InGaAlN3(010) surface [Cm], 9.7 Å film by HSE06@PBE -> calculated smallest direct gap 2.476 eV
tantalum pentoxide(010) surface [Cmmm], 19.7 Å film by PBE -> electron affinity χ 4.66 eV; vs experiment: Ta2O5 (phase not stated): electron affinity = 3.3 eV
PbCaRu2O6 [I-42m] by PBE -> density of electronic states g(E) within roughly 0.4 eV on either side of the Fermi level 0.562 states/eV per atom, spin polarization around the Fermi energy -31.93 %, largest single-site spin moment (m_max) 1.187 Bohr magnetons
ZrMo2S6 [Cm] by PBE+D3(BJ) -> cell volume per atom 18.3 Å³ per atom
LiAg3 [P63/mmc], neutral Li vacancy, 24-atom cell by PBEsol -> density of electronic states g(E) within roughly 0.4 eV on either side of the Fermi level 0.279 states/eV per atom
Nb3Te4 [P63/m], neutral Te-on-Nb antisite (Te(Nb)), 28-atom cell, Nb-rich by PW91 (remark: doubtful: it includes the strain energy of another functional's geometry) -> formation energy E_f 3.17 eV
HZO(010) surface [P21/m], 3.6 Å film by PBE -> ionization potential 6.21 eV
LaNbN2Cl2 [R3m], 2D form, 2 layers by PBE+D3(BJ) (remark: doubtful) -> electron affinity χ 5.63 eV
InGaAsSb [R3m], neutral Ga vacancy, 28-atom cell, from the pure elements by SevenNet-l3i5 (machine-learned potential) -> formation energy E_f 1.25 eV
nickel monosilicide, (001)-oriented film, about 8 Å thick by PBE -> vacuum work function 4.53 eV
hcp cobalt(0001) surface [P63/mmc], 7.9 Å film by PBEsol -> magnetic moment 1.70 μB per atom
LaB6 [Pm-3m], Ba substituting for La, 1 in 8 by PBEsol -> substitutional energy 0.85 eV
Hf2ZrWC4(010) surface [C2/m], 6.4 Å film by PBEsol -> density of electronic states g(E) within roughly 0.2 eV on either side of the Fermi level 0.429 states/eV per atom
Mg3ZnIn2 [P-62m], neutral H in an interstitial position (H(i)), 36-atom cell by r²SCAN+SOC -> density of electronic states g(E) within roughly 0.4 eV on either side of the Fermi level 0.381 states/eV per atom
S-phase MgCuAl2, neutral vacant Al site (Va(Al)), 32-atom cell by LDA -> density of electronic states g(E) within roughly 0.4 eV on either side of the Fermi level 0.309 states/eV per atom
InGa3N4 [P3m1], neutral N vacancy (site 3 of 4), 32-atom cell by PBEsol -> mean outward NN displacement Δr around the defect -0.054 Å, largest displacement of a host atom 0.273 Å